Computed values

HfSb₂SrTe₂ (Pmm2, #25), under -0.75% of biaxial strain in the (100) plane (on the ordered crystal's own axes) by DFT-PBEsol => computed electronic gap between occupied and empty levels 0.000 eV
ordered Ga₀.₅Al₀.₅P (P-4m2, #115), neutral Ga self-interstitial, 32-atom cell by MS2 => computed electronic gap between occupied and empty levels 0.000 eV
ordered HgTe₀.₂₅S₀.₇₅ (P-43m, #215) by DFT-r2SCAN => computed electronic gap between occupied and empty levels 0.000 eV
Mg₂S₃Zn (Immm, #71), Cu replacing Zn, 1 in 5 by DFT-PBE => computed electronic gap between occupied and empty levels 0.000 eV
open-framework silicon (Si24), neutral lattice vacancy (site 3 of 3), 36-atom cell by DFT-PBEsol => computed electronic gap between occupied and empty levels 0.000 eV
Hg₃SSe₃Te₂Zn₃ (P31m, #157) by DFT-PBE => computed electronic gap between occupied and empty levels 0.000 eV
Mo2STe3 (P3m1), Fe substituting for Mo (next to 3 S and 3 Te), 12.5% Fe by DFT (LDA) (remark: doubtful: the moment doesn't fit the electron count, so bands are partly filled on this k-mesh) => computed electronic gap between occupied and empty levels 0.000 eV
ordered Ge₀.₈Si₀.₂ (I-4m2, #119), P replacing Ge (site 1 of 5), 1 in 40 by RPBE => computed electronic gap between occupied and empty levels 0.000 eV
Mg₃S₅SeZn₃ (P3m1, #156), Sb replacing Zn (site 1 of 3), 1 in 12 by PBEsol0 => computed electronic gap between occupied and empty levels 1.234 eV, largest local spin magnetic moment μ_spin 0.259 μ_B
inverse spinel Mg2TiO4 (Imma), Ag substituting for Mg (4-fold site), 1 in 8 by DFT-PBE => computed electronic gap between occupied and empty levels 0.000 eV
As₄Ca₃In₂ (Pnnm, #58), neutral In-on-As antisite defect (6-fold site), 36-atom cell by DFT-PBEsol => computed electronic gap between occupied and empty levels 0.000 eV
GaAl2As2Sb (P3m1), neutral Al-on-Sb antisite, 24-atom cell by DFT (LDA) => computed electronic gap between occupied and empty levels 0.000 eV
C40 molybdenum disilicide, neutral Si vacancy, 27-atom cell by DFT-r2SCAN => computed electronic gap between occupied and empty levels 0.000 eV
Ga₂InN₃ (I-4m2, #119), neutral In vacancy, 30-atom cell by HSE06@PBE => computed electronic gap between occupied and empty levels 0.492 eV, total spin moment per cell 3 μ_B, largest local spin magnetic moment μ_spin 0.220 μ_B
ordered Si₀.₅Sn₀.₅ (Imm2, #44), neutral Si-on-Sn antisite defect (site 2 of 3), 30-atom cell by DFT-r2SCAN => computed electronic gap between occupied and empty levels 0.000 eV
ordered Cd₀.₂₅Zn₀.₇₅O (P-4m2, #115), In replacing Cd, 1 in 4 by vdW-DF-cx => computed electronic gap between occupied and empty levels 0.000 eV